1. cleavage of the Si–Si bond in the Si cluster model SiHF2-SiH3 by aqueous HF2⁻, 3 additional explicit water molecules, 1 M etchant, associative mechanism: LC-ωPBE-D3(BJ)/SMD//B3LYP-D4 (remark: this method missed its lab check; in ωB97M-V/SMD it lies below a neighboring minimum, so is no barrier from that side) G(TS4) − G(separated reactants) at 25 °C (TS4 involving 2 H transfers) 36.3 kJ/mol
2. the gas-phase dissociation InMe2(OAc) → InMe2 + OAc: B2GP-PLYP-D3(BJ)//ωB97X-D3(BJ) (remark: not checked against measurements) D_0 4.56 eV
3. monoclinic HfO2 (P21/c, No. 14), vacancy-Ti pair (VO–TiHf), charge -2, spin 1, on the O site with 4 Hf at a mean 2.20 Å, about C1 symmetry, nucleus: Ti with 6 O at 2.13 to 2.29 Å, part of the defect and with the most spin: r2SCAN on HSE06 geometries ∫(ρ↑ − ρ↓) dV over the atom's Voronoi cell 1.514 electrons
4. bixbyite In2O3 (Ia-3), C on O's site, charge +4, C relaxed off the site, like an interstitial beside a vacancy, no free-carrier scattering, 1e20 defects/cm³: r2SCAN + T-matrix and Boltzmann transport (remark: this method missed its lab check on dopants that give free carriers; the defect's scattering is probably a little low; the change in the bonds probably reaches beyond the atoms calculated; rough, as an atom is too loosely held to be harmonic) reduction in lattice thermal conductivity at 300 K 36 %, extra thermal resistivity at T = 300 K 42 m K/kW
5. formation of cyclo[CH2CH2CH2CHCH]* and H* from cyclo[CH2CH2CH2CH2CH]* on the Mo(321) facet: rev-vdW-DF2 (remark: not checked against measurements) reaction energy E_rxn, non-interacting separate adsorbates -0.41 eV
6. amorphous In-Ga-Zn oxide (In:Ga:Zn = 5:1:6), 9 O atoms (those within 4 Å of the defect) at an O vacancy (charge 0; the missing O was bonded to 1 In, 1 Ga and 1 Zn; nearest metals Zn at 1.5 Å, Ga at 1.7 Å, In at 2.7 Å, Zn at 3.2 Å and Zn at 3.4 Å): r2SCAN meta-GGA (remark: not checked against measurements; a learned potential made the glass; it may ionize in a larger cell) site-averaged initial-state O 1s CLBE shift relative to the same sites without the defect -0.18 eV
7. single SnTe sheet adopting the SnS crystal structure, nonpolar phase at the polar phase's lattice constants, under +2% biaxial strain: HSE06 on r2SCAN+rVV10 geometries (remark: not checked against measurements) relative energy (polar phase set to zero) 47.43 meV per 4-atom cell
8. Ir(111), with a quarter layer of O in fcc hollows (2×2), In atom (in CH3In; bonded to C, and to 3 Ir of the surface) of reacted InMe3 (split into CH3In (on Ir) and 2 × CH3 (on Ir)), coverage 0.98 per nm²: r2SCAN on r2SCAN+rVV10 geometries (remark: other products may be lower) Bader atomic charge q(In) in the electronic ground state 1.06 e, In Bader charge (core-hole state, incl. hole charge) 1.16 e, ΔN_Bader of the adsorbate (core-hole state minus ground state, overestimates charge transfer) 0.91
9. amorphous SiO2 with 4.1 OH per nm², band of the O-H stretch of hydrogen-bonded OH bonded to Si (the lower in wavenumber of 2 such; one mode per cell) at the reacting site before the step O-H* + SiH3(NiPr2) → O-SiH3* + HNiPr2, 1.5 nm² cell: r2SCAN+rVV10 (remark: such values missed their lab check in r2SCAN+rVV10; one small patch, and a learned potential made the glass; rough for a hydrogen-bonded group) Morse estimate of the anharmonic vibrational wave number 3277 cm^-1
10. 4H-SiC (P63mc, No. 186), Sn incorporated on the C sublattice (SnC), 4H, C h-site, charge state 0, defect density 1e20 cm-3, isotropic average: PBEsol (partly with r2SCAN force constants) + T-matrix and Boltzmann transport (remark: the same calculation in r2SCAN missed its lab check; from a small supercell, whose images affect the defect strongly) reduction in lattice thermal conductivity at 300 K 68 %, extra thermal resistivity at T = 300 K 5.0 m K/kW
11. the gas-phase ion-pair formation e⁻ + Zr(NMe2)2(OH)2 → Zr(NMe2)2(OH)⁺ + OH⁻ + e⁻: PBE0-D3(BJ)//ωB97X-D3(BJ) (remark: not checked against measurements) thermochemical threshold E_th(0 K) 9.14 eV
12. gaseous Re(NMe2)⁺, sextet, cation of: (dimethylamido)rhenium: ωB97X-D3(BJ) (remark: a ground state's spin is unsure) internuclear separation R(Re–N) 1.877 Å
13. the gas-phase dissociative ionization e⁻ + NbO(NH2)3 → NbO(NH2)2 + NH2⁺ + 2 e⁻: B2GP-PLYP-D3(BJ)//ωB97X-D3(BJ) (remark: not checked against measurements; a structure keeps a stray imaginary mode) thermochemical threshold E_th(0 K) 15.13 eV
14. the reaction CH3NC(CH3)NCH* + O* → CH3NC(CH3)NC* + OH* on Rh(111): rev-vdW-DF2 (remark: not checked against measurements) reaction energy E_rxn, non-interacting separate adsorbates 0.07 eV
15. amorphous In-Ga-Zn oxide (In:Ga:Zn = 10:1:1), O atom (neighbours Zn at 1.97 Å (which has 4 O), In at 2.09 Å (5 O), In at 2.20 Å (6 O), In at 2.20 Å (6 O)), defect-free, quenched sample 2, 1 eV broadening, energy scale calibrated to ZnO's measured peak: r2SCAN with half a core hole (remark: not checked against measurements; a learned potential made the glass) O K-edge absorption cross section at the 1st of 2 peaks 1.21 Mb, σ_peak (O K-edge, 2nd of 2 peaks) 0.95 Mb
16. amorphous In-Ga-O with In:Ga = 1:1, In atom (bonded to 6 O at 2.09 to 2.32 Å), defect-free, melt-quenched sample 1: r2SCAN meta-GGA (remark: such values missed their lab check, which had only other elements; a learned potential made the glass) ¹¹⁵In NQCC (C_Q) 252 MHz, η_Q 0.23
17. gaseous ReO2(NH2), name: amidodioxorhenium: ωB97X-D3(BJ) q_Hirshfeld(Re) 0.55 e, net charge on each O atom from Hirshfeld population analysis -0.30 e, Hirshfeld group charge q(NH2) of the amido ligand 0.05 e
18. unimolecular decomposition of TaCl3I(g) to TaCl3(g) and I(g): B2GP-PLYP-D3(BJ)//ωB97X-D3(BJ) (remark: not checked against measurements; includes a large, rough spin-orbit shift; a ground state's spin is unsure) D_0 3.09 eV
19. Si(100)-(2×1), with one F on each dimer atom, etch step (*O)2(*SiF)SiF + HF(g) → (*O)2SiF2 + *SiHF (HF breaking the Si-Si dimer bond; O inserted in two of its back bonds), 1.18 nm² cell: RPBE//r2SCAN+rVV10 (remark: r2SCAN+rVV10 missed its lab check on barriers) activation energy from the adsorbed state 1.61 eV, TS energy relative to isolated reactants 1.67 eV, reverse activation barrier 3.09 eV, E_a,overall (largest value of later-state energy minus earlier-state energy) 1.67 eV
20. clean TiN (100) facet, reaction MoO2Cl2 → MoO2Cl* + Cl* at a full inhibitor layer of bis(dimethylamino)dimethylsilane (bound by SiMe2(NMe2)2 → SiC4H12N* + C2H6N*; 1.1 per nm²), less one molecule per cell,, simulation cell cross-section 1.78 nm²: rev-vdW-DF2//r2SCAN+rVV10 (remark: not checked against measurements; its electronic state is in doubt) E_TS relative to the separated reactants -3.59 eV, activation barrier from the adsorbed state 0.83 eV, ΔE‡ shift of the TS level by the inhibitor (inhibited − uninhibited, best site on each) -0.34 eV, ΔE, separated reactants → adsorbed products -3.82 eV
21. reaction AlH2(iPr-amd)* → AlH(iPr-amd)* + H* on Al-terminated θ-CuAl2(001), iPr-amd: N,N'-diisopropylacetamidinate: harmonic transition-state theory on RPBE//rev-vdW-DF2 (remark: the reactant is unbound in this method, so this means little) log10(k_1/s⁻¹), forward step, T = 200 °C 12.7, log10(k_1/s⁻¹), forward step, T = 300 °C 13.0, log10(k_1/s⁻¹), forward step, T = 400 °C 13.1
22. surface decomposition of TaI2* to TaI* + I* on the Al termination of Al3Ta(110): rev-vdW-DF2 r(Ta···I) of the scissile bond in the transition structure 4.68 Å, abs(ν_imag) at the TS, rigid slab 19 cm^-1, q_Bader(ads) at the TS -1.23 e, change in forward activation energy on including zero-point energy 0.00 eV
23. H-transfer step from adsorbed CH3NCH2 to the Co(0001) surface, CH3NCH2* → CH3NCH* + H*: r2SCAN+rVV10//rev-vdW-DF2 (remark: not checked against measurements) reaction energy E_rxn, non-interacting separate adsorbates -0.30 eV
24. fluorite-type CoSi2 (Fm-3m), Al migration by the vacancy mechanism, path: the lowest for long-range travel, on Co's site, paired with a vacancy of Co: DFT (PBEsol) (remark: not checked against measurements) E_m 2.89 eV
25. gaseous Rh(MeCp)(cod)⁻, doublet, anion of: (1,5-cyclooctadiene)(methylcyclopentadienyl)rhodium: ωB97X-D3(BJ) (remark: the ion is at best metastable) ZPE 7.916 eV
26. Pca21-phase Hf0.5Zr0.5O2 doped with 3.12% Y and 3.12% Sc (cation-site basis) and containing 1.56% compensating O vacancies (O-site basis), zero pressure, one Hf15Zr15YScO63 SQS: r2SCAN+rVV10 (remark: not checked against measurements) a-axis lattice parameter 5.251 Å, b 5.050 Å, c-axis lattice parameter 5.084 Å
27. cleavage of the Ge-H bond in Ge(GeH3)(OH)2-H (Ge cluster model) by aqueous HF2⁻, 3 additional explicit water molecules, 1 M etchant, associative mechanism: ωB97M-V/SMD//B3LYP-D4 (remark: this method missed its lab check) ΔE_el(separated reactants → reactant complex) -45.3 kJ/mol, electronic energy of TS1 (Ge–F bond formation) relative to the isolated reactants -15.6 kJ/mol, E_el(adduct intermediate) − E_el(separated reactants) -27.3 kJ/mol, electronic energy of the second transition state (Ge–H bond breaking with hydrogen transfer) with respect to the isolated reactants 56.1 kJ/mol, electronic energy of the post-reaction complex with respect to the separated reactants -50.5 kJ/mol
28. one Hf atom on free-standing pristine monolayer 1H-TaS2: RPBE on rev-vdW-DF2 geometries (remark: not checked against measurements) penetration barrier through the sheet from the landing site 3.54 eV
29. initially bare Ru(0001), after adsorbing 1.3 H per nm², reaction H(g) → H(surface), 0.76 nm² cell: RPBE//r2SCAN+rVV10 (remark: r2SCAN+rVV10 missed its lab check) integral reaction energy at this coverage, averaged from zero coverage -2.73 eV
30. the reaction CH3NCH2* → CH2NCH2* + H* on Mo/Si-terminated tetragonal MoSi2(110): harmonic transition-state theory on optB88-vdW//rev-vdW-DF2 (remark: the same calculation in rev-vdW-DF2 missed its lab check on barriers) log10(k_1/s⁻¹), forward step, T = 200 °C 3.7, log10(k_1/s⁻¹), forward step, T = 300 °C 5.3, log10(k_1/s⁻¹), forward step, T = 400 °C 6.4, log10 of the reverse rate constant in s⁻¹ at 300 °C, per site at unit coverages 8.1, reactive sticking coefficient at 300 °C (log10) 0.0
31. adsorbed CH3O on the Hf/N-terminated (100) surface of HfN, cell cross-section 1.03 nm^2: rev-vdW-DF2 (remark: the surface itself rearranges; lies above a mixture of thinner and denser layers in rev-vdW-DF2; the program warned about an electronic state) electron work function at a surface coverage of 10.7 nm⁻² 3.13 eV, average Bader charge per adsorbate at a coverage of 10.7 nm⁻² -0.61 e
32. NbSiAs (P4/nmm, No. 129), crystal structure from r2SCAN: HSE06 hybrid DFT v_F (Fermi-surface average) 5.18 ×10⁵ m/s